Computed values

We ran transition-state theory on ωB97M(2)//PBE0-D3(BJ) on the gas-phase reaction ScMe3 + NH3 → ScMe2(NH2) + CH4 (remark: not checked against measurements; the reactants first form a complex; the barrier from the reactants' complex may be much higher) and found that its lg(k′/s⁻¹) at 400 °C and 100 Pa coreactant partial pressure, pseudo-first-order is 6.7.

We ran transition-state theory on ωB97M-V//PBE0-D3(BJ) on the gas-phase reaction SnI4 + HF → SnFI3 + HI (remark: not checked against measurements; the barrier from the reactants' complex may be much higher) and found that its lg(k′/s⁻¹) at 200 °C and 100 Pa coreactant partial pressure, pseudo-first-order is -6.3, its lg(k′/s⁻¹) at 300 °C and 100 Pa coreactant partial pressure, pseudo-first-order is -4.6 and its lg(k′/s⁻¹) at 400 °C and 100 Pa coreactant partial pressure, pseudo-first-order is -3.4.